{"formula": "orthorhombic ZrNiSi2", "sg": "Pmn2_1, orthorhombic", "case": "(010)-oriented surface, film 11.3 angstroms in thickness", "xc": "LDA", "γ_surf [J m⁻²]": 2.43}